Computed values

When cubic Cd1 Cl6 Cs2 Sr1 (Fm-3m) (-1.6% equibiaxial strain in (110)) is calculated with r2SCAN meta-GGA (remark: without LO-TO splitting), the top zone-centre optical mode is 292 1/cm. We ran DFT (PBEsol) on orthorhombic Ag2 Cu2 La1 Lu1 Zn6 (Imm2) (remark: without LO-TO splitting) and found that its top zone-centre optical mode is 242 1/cm. We ran DFT (PBEsol) on orthorhombic Ag1 Cu1 (Pmmn) (remark: without LO-TO splitting) and found that its top zone-centre optical mode is 209 1/cm. We ran r2SCAN meta-GGA on hexagonal Se1 Te2 Zn3 (P63mc) (remark: without LO-TO splitting) and found that its top zone-centre optical mode is 230 1/cm.